Simulation summary

amorphous SiO2 with 4.1 OH/nm², reaction O-[C4H12NSi]* + Ru(EtCp)(NC4H4) → O-Ru(NC4H4)* + [C4H12NSi]EtCp (Ru(EtCp)(NC4H4) = (ethylcyclopentadienyl)(pyrrolyl)ruthenium) at a full inhibitor layer of bis(dimethylamino)dimethylsilane (bound by SiMe2(NMe2)2 + H* → SiC4H12N* + C2H7N; 2.1 per nm²), less one molecule per cell,, 1.45 nm² surface unit cell, gas-phase pressure of 10 Pa; transition-state theory on optB88-vdW//r²SCAN+rVV10 (remark: not checked against measurements; from a constrained structure, not a true saddle; one patch of a glass that a learned potential made; the reference layer relaxed to a lower form; the slab has a lower form; with estimated vibrations); log10 k_fwd (k_fwd in s⁻¹, adsorbed reactant) at 250 °C -35.5
clean ruthenium (0001) surface, reaction HfCl4 → HfCl3* + Cl* at a full inhibitor layer of acetylacetone (enol) (bound by Hacac → C5H7O2* + ½ H2; 2.5 per nm²), less one molecule per cell,, 1.57 nm² surface unit cell, gas-phase pressure of 10 Pa; transition-state theory on optB88-vdW//r²SCAN+rVV10 (remark: not checked against measurements; with estimated vibrations); log10 k_fwd (k_fwd in s⁻¹, adsorbed reactant) at 250 °C 11.3; log10 of the reverse rate constant in s⁻¹ at 250 °C 5.7; log10 of the reaction probability at 250 °C 0.0
clean tungsten (110) surface, reaction MoCl5 → MoCl4* + Cl* at a full inhibitor layer of benzaldehyde (bound by benzaldehyde → C7H5O* + ½ H2; 2.0 per nm²), 1.48 nm² surface unit cell, gas-phase pressure of 10 Pa; transition-state theory on rev-vdW-DF2//r²SCAN+rVV10 (remark: not checked against measurements; an unconfirmed saddle; other bonds change too; the inhibitors move aside, over an unknown barrier; with estimated vibrations); log10 k_fwd (k_fwd in s⁻¹, adsorbed reactant) at 400 °C 4.5
amorphous Al2O3 with 7.2 OH per nm², reaction MoCl5 → MoCl4* + Cl* at a full inhibitor layer of pyrrole (bound by pyrrole + OH* → C4H4N* + H2O; 2.7 per nm²), 1.11 nm² cell, gas at 10 Pa; transition-state theory on rev-vdW-DF2//r²SCAN+rVV10 (remark: not checked against measurements; one patch of a glass that a learned potential made; the slab has a lower form; with estimated vibrations); log10 k_fwd (k_fwd in s⁻¹, adsorbed reactant) at 400 °C 5.3
amorphous HfO2 with 6.7 OH/nm², reaction O-H* + Hf(NMe2)4 → O-Hf(NMe2)3* + HNMe2 (Hf(NMe2)4 = tetrakis(dimethylamido)hafnium) at a full inhibitor layer of ethanol (bound by EtOH + OH* → C2H5O* + H2O; 5.9 per nm²), 1.19 nm² surface unit cell, gas-phase pressure of 10 Pa; transition-state theory on ωB97M-V//r²SCAN+rVV10 (remark: not checked against measurements; a lower path may exist; from a constrained structure, not a true saddle; one patch of a glass that a learned potential made; with estimated vibrations); log10 k_fwd (k_fwd in s⁻¹, adsorbed reactant) at 250 °C -27.9
O-terminated TiN(111) with 1 ML O on the sites of the next N layer and H on 1/3 of the O atoms, reaction O-H* + MoOF4 → O-MoF4(OH)*, 0.93 nm² surface unit cell, gas-phase pressure of 10 Pa; transition-state theory on rev-vdW-DF2//r²SCAN+rVV10 (remark: this method missed its lab check on sticking probabilities; crowded by its periodic images; the adsorbed molecule is an ion); log10 k_fwd (k_fwd in s⁻¹, adsorbed reactant) at 250 °C 9.4
amorphous Si3N4 with surface densities of 4.3 NH2 and 4.3 NH per nm², reaction N-H* + MoCl5 → N-MoCl4* + HCl at a full inhibitor layer of benzenethiol (bound by PhSH + NH2* → C6H5S* + NH3; 3.4 per nm²), 1.16 nm² surface unit cell, gas-phase pressure of 10 Pa; transition-state theory on optB88-vdW//r²SCAN+rVV10 (remark: not checked against measurements; its edge-sharing tetrahedra may be unusually reactive; one patch of a glass that a learned potential made; the slab has a lower form; with estimated vibrations); log10 k_fwd (k_fwd in s⁻¹, adsorbed reactant) at 400 °C -8.3
amorphous Ta2O5 with 4.7 OH/nm², reaction EtOH → OEt* + H* (by O-H scission; EtOH = ethanol), 1.27 nm² surface unit cell, gas-phase pressure of 10 Pa; transition-state theory on rev-vdW-DF2//r²SCAN+rVV10 (remark: this method missed its lab check on sticking probabilities; a lower path may exist; one patch of a glass that a learned potential made; the slab has a lower form; with estimated vibrations); log10 k_fwd (k_fwd in s⁻¹, adsorbed reactant) at 250 °C 7.2
clean molybdenum (110) surface, reaction Mo(C6H6)2 → C12H11Mo* + H* (by C-H scission) at a full inhibitor layer of acetylacetone (enol) (bound by Hacac → C5H7O2* + ½ H2; 3.3 per nm²), 1.54 nm² surface unit cell, gas-phase pressure of 10 Pa; transition-state theory on rev-vdW-DF2//r²SCAN+rVV10 (remark: not checked against measurements; a spectator ligand has slipped on or left its metal; with estimated vibrations); log10 k_fwd (k_fwd in s⁻¹, adsorbed reactant) at 250 °C -17.2
clean copper (111) surface, reaction HfCp(NMe2)3 → Hf(C5H5)(NMe2)2* + NMe2* (HfCp(NMe2)3 = (cyclopentadienyl)tris(dimethylamido)hafnium) at a full inhibitor layer of HCOOH (bound by HCOOH → CHO2* + ½ H2; 6.7 per nm²), 1.48 nm² surface unit cell, gas-phase pressure of 10 Pa; transition-state theory on optB88-vdW//r²SCAN+rVV10 (remark: not checked against measurements; a lower path may exist; a surface atom is drawn up, over an unknown barrier; from a constrained structure, not a true saddle; the inhibitors move aside, over an unknown barrier; with estimated vibrations); log10 k_fwd (k_fwd in s⁻¹, adsorbed reactant) at 250 °C -8.3
amorphous MoO3 with 4.1 OH per nm² (a model of molybdenum's native oxide), reaction O-H* + MoO2Cl2 → O-MoOCl2(OH)*, 1.46 nm² cell, gas at 10 Pa; transition-state theory on rev-vdW-DF2//r²SCAN+rVV10 (remark: this method missed its lab check on sticking probabilities; an approximate top, which may be no true saddle; one patch of a glass that a learned potential made; with estimated vibrations); log10 k_fwd (k_fwd in s⁻¹, adsorbed reactant) at 250 °C 8.4